Crystal	Symmetry	Case	Method	Result
Si3N4	P63/m, no. 176	cleavage fracture along a (10-10) sheet of H_i defects, β-Si3N4 structure, H areal density 4.53 nm⁻² (1 per primitive 2D cell), charge-neutral cell, cleaved at an interlayer spacing of 1.24 Å, both surfaces Si-terminated	r²SCAN	traction at a rigid opening displacement of 2.2 Å 2.41 GPa
AlN	P63mc	cleavage on the (11-20) plane, wurtzite structure, cut between atomic planes 1.55 Å apart, with Al and N outermost on both sides	r²SCAN	traction at a rigid opening displacement of 1.05 Å 31.6 GPa; traction at a rigid opening displacement of 1.4 Å 20.0 GPa; traction at a rigid opening displacement of 1.9 Å 9.24 GPa; traction at a rigid opening displacement of 2.6 Å 3.11 GPa; traction at a rigid opening displacement of 3.6 Å 0.68 GPa
Co	P63/mmc	cleavage through a sheet of Pd on Co sites in the (0001) plane, 4.78 Pd per nm² or 1 per 4 primitive cells of the plane, neutral cell, cut between atomic planes 1.98 Å apart	PBEsol	traction at a rigid opening displacement of 0.25 Å 27.3 GPa; traction at a rigid opening displacement of 0.45 Å 33.6 GPa; traction at a rigid opening displacement of 0.52 Å 34.1 GPa; traction at a rigid opening displacement of 0.65 Å 33.1 GPa; traction at a rigid opening displacement of 0.9 Å 28.3 GPa; traction at a rigid opening displacement of 1.4 Å 16.6 GPa
Cu	Fm-3m	cleavage through a sheet of V on Cu sites in the (111) plane, 4.52 V per nm² or 1 per 4 primitive cells of the plane, neutral cell, cut between atomic planes 2.06 Å apart	r²SCAN	traction at a rigid opening displacement of 0.25 Å 18.9 GPa; traction at a rigid opening displacement of 0.45 Å 23.0 GPa; traction at a rigid opening displacement of 0.5 Å 23.1 GPa; traction at a rigid opening displacement of 0.65 Å 22.2 GPa; traction at a rigid opening displacement of 0.9 Å 18.7 GPa; traction at a rigid opening displacement of 1.4 Å 11.1 GPa
Al	Fm-3m, no. 225	(111) cleavage through a layer of substitutional Ir on Al sites, 3.63 Ir atoms/nm² (1 per 4 primitive surface cells), charge-neutral supercell, cleaved between atomic layers 2.30 Å apart	r²SCAN	traction at a rigid opening displacement of 0.25 Å 13.6 GPa; traction at a rigid opening displacement of 0.45 Å 16.6 GPa; traction at a rigid opening displacement of 0.49 Å 16.7 GPa; traction at a rigid opening displacement of 0.65 Å 15.8 GPa; traction at a rigid opening displacement of 0.9 Å 12.4 GPa; traction at a rigid opening displacement of 1.4 Å 6.66 GPa
TiC	Fm-3m, no. 225	cleavage along the (100) plane, interlayer spacing 2.16 Å at the cut, mixed Ti/C termination on both faces	r²SCAN	traction at a rigid opening displacement of 0.15 Å 20.9 GPa; traction at a rigid opening displacement of 0.3 Å 29.6 GPa; traction at a rigid opening displacement of 0.45 Å 31.6 GPa; traction at a rigid opening displacement of 0.6 Å 30.0 GPa; traction at a rigid opening displacement of 0.8 Å 25.1 GPa; traction at a rigid opening displacement of 1.05 Å 18.5 GPa
Ru	Fm-3m, no. 225	cleavage along the (111) plane, split where the atomic layer spacing is 2.19 Å	r²SCAN	traction at a rigid opening displacement of 0.15 Å 23.2 GPa; traction at a rigid opening displacement of 0.3 Å 34.3 GPa; traction at a rigid opening displacement of 0.45 Å 38.3 GPa; traction at a rigid opening displacement of 0.51 Å 38.6 GPa; traction at a rigid opening displacement of 0.6 Å 38.1 GPa; traction at a rigid opening displacement of 0.8 Å 34.4 GPa
WSi2	I4/mmm, no. 139	cleavage along the (110) plane, C11b structure, cleaved between layers 2.27 Å apart, both surfaces terminated by W and Si	r²SCAN	traction at a rigid opening displacement of 0.15 Å 21.8 GPa; traction at a rigid opening displacement of 0.3 Å 33.4 GPa; traction at a rigid opening displacement of 0.45 Å 38.2 GPa; traction at a rigid opening displacement of 0.54 Å 38.9 GPa; traction at a rigid opening displacement of 0.6 Å 38.7 GPa; traction at a rigid opening displacement of 0.8 Å 35.3 GPa
Si	Fd-3m	cleavage on the (100) plane, cut between atomic planes 1.36 Å apart	r²SCAN	traction at a rigid opening displacement of 0.15 Å 13.5 GPa; traction at a rigid opening displacement of 0.3 Å 24.2 GPa; traction at a rigid opening displacement of 0.45 Å 31.7 GPa; traction at a rigid opening displacement of 0.6 Å 34.0 GPa; traction at a rigid opening displacement of 0.8 Å 31.2 GPa; traction at a rigid opening displacement of 1.05 Å 26.8 GPa